Simulation summary

crystal & space group & method & result \\
\hline
tetragonal La$_2$Ag$_3$AuAl$_4$ & P-4m2, tetragonal & r2SCAN meta-GGA & Au quadrupolar coupling constant C$_Q$ (absolute value) 144 MHz; highest pure quadrupole resonance frequency of gold 72.2 MHz \\
La4CoIr & Cmmm & r2SCAN meta-GGA & Ir quadrupolar coupling constant C$_Q$ (absolute value) 375 MHz; highest pure quadrupole resonance frequency of iridium 194 MHz \\
hexagonal Rb$_3$AuF$_8$ & P6$_3$mc, hexagonal & r2SCAN meta-GGA & Au quadrupolar coupling constant C$_Q$ (absolute value) 9.99 MHz; highest pure quadrupole resonance frequency of gold 5.00 MHz \\
rhombohedral Sr$_2$RuIrO$_6$ & R-3, rhombohedral & r2SCAN meta-GGA & Ru quadrupolar coupling constant C$_Q$ (absolute value) 5.61 MHz; highest pure quadrupole resonance frequency of ruthenium 1.68 MHz; principal EFG component V$_{zz}$ at the Ir site 0.54 ×10²¹ V/m²; EFG asymmetry parameter η at the Ir site 0.00; Ir quadrupolar coupling constant C$_Q$ (absolute value) 10.7 MHz; highest pure quadrupole resonance frequency of iridium 5.33 MHz \\
hexagonal La$_6$PdAl$_2$ & P-62m, hexagonal & r2SCAN meta-GGA & Al quadrupolar coupling constant C$_Q$ (absolute value) 10.2 MHz; highest pure quadrupole resonance frequency of aluminum 3.06 MHz \\
LiHgInBr4 & C2/m & r²SCAN+rVV10 & Hg quadrupolar coupling constant C$_Q$ (absolute value) 11.8 MHz; highest pure quadrupole resonance frequency of mercury 6.25 MHz \\
rhombohedral Sr$_2$Au$_6$GaSi & R-3m, rhombohedral & r2SCAN meta-GGA & Au quadrupolar coupling constant C$_Q$ (absolute value) 271 MHz; highest pure quadrupole resonance frequency of gold 138 MHz \\
monoclinic Ca$_2$Ir$_2$Ga$_3$ & C2/m, monoclinic & r2SCAN meta-GGA & Ir quadrupolar coupling constant C$_Q$ (absolute value) 544 MHz; highest pure quadrupole resonance frequency of iridium 284 MHz \\